Computed values

- O interstitial in amorphous In-Zn-O (In:Zn = 2:1), at a site where it rests at charge 0 as a peroxide ion, with O bonded to In at 2.26 Å, In at 2.31 Å, In at 2.34 Å, and O bonded to In at 2.22 Å, In at 2.33 Å, Zn at 2.47 Å, Fermi level at the conduction band minimum, against ½O2: DFT-r2SCAN (remark: a learned potential made the glass; not checked against measurements, and a related check on crystals missed; a single hole may be bound too weakly; one site in one model) charged-state formation energy (q = -1) 0.02 eV
- gas-phase reaction e + WCl₆ → WCl₅ + Cl⁺ + 2e: r²SCAN-D4//ωB97X-D3(BJ) (remark: not checked against measurements) E_th (thermochemical, 0 K) 15.48 eV
- 180° domain wall on the (101̄0) plane in wurtzite Zn₀.₉₁₇Mg₀.₀₈₃O, inversion boundary IDB* with zigzag structure, one sample of random alloy disorder on 216 sites: r²SCAN on r²SCAN+rVV10 geometries (remark: not checked against measurements) γ_DW 165 mJ/m², mean barrier for sideways motion of the flat domain wall by one step 232 mJ/m²
- amorphous 1:1:2 indium-gallium-zinc oxide, O atom (bonded to 2 Ga and 1 Zn; 2.99 Å from the defect) at an O vacancy (charge 0; the missing O was bonded to 1 In and 2 Ga; nearest metals Ga at 1.5 Å, Ga at 1.6 Å, In at 2.3 Å, Zn at 3.1 Å and Ga at 3.4 Å): DFT-r2SCAN (remark: such values missed their lab check; a learned potential made the glass) C_Q (e²qQ/h) of ¹⁷O -4.64 MHz, η_Q 0.81
- amorphous InGaZnO₄ quenched at 3 K/ps, O atom (bonded to 2 In and 1 Ga; 3.50 Å from the defect) at an O vacancy (charge +2; the missing O was bonded to 3 In; nearest metals In at 2.3 Å, In at 2.6 Å, In at 2.7 Å, Ga at 2.8 Å and Ga at 3.1 Å): HSE06 on r²SCAN geometries (remark: such values missed their lab check; a learned potential made the glass) C_Q (e²qQ/h) of ¹⁷O 4.97 MHz
- two-Si-backed N dangling-bond trap near Si₃N₄ on polar-face GaN, 2.4 Å into the amorphous Si3N4 from interface 2, the N face, (000-1), of GaN against Si3N4, total charge 0, reaction: N-H + H′2 → N-H′ + HH′: RPBE (remark: one path at one site in one model; an end point may not be fully relaxed; not checked against measurements) E_FS relative to isolated neutral passivated site + H₂(g) 0.83 eV
- OH-terminated α-cristobalite SiO₂(101), 4.9 single SiOH/nm², reaction O-HfI3* + H → O-HfI2* + HI (ligand's removal by a hydrogen atom; following O-H* + HfI4 → O-HfI3* + HI; the grafted Hf is bonded to one O and one OH of the surface), surface supercell of 1.63 nm²: RPBE//r²SCAN+rVV10 (remark: not checked against measurements) adsorption energy before reaction (negative if bound) 0.05 eV, reaction energy ΔE, separated reactants → separated products 0.09 eV, E_rxn with the gaseous product still adsorbed, relative to the separated reactants -0.22 eV, desorption energy of the gas-phase product 0.31 eV
- shorted MIM capacitor with a wurtzite GaN(0001) dielectric and Au(111) electrodes, 8 cation layers, fcc gold pseudomorphic to the film, single ferroelectric domain, abrupt junctions: PBEsol on r²SCAN+rVV10 geometries (remark: not checked against measurements) electric field in the film perpendicular to the interfaces (positive in the polarisation direction) -4.0 MV/cm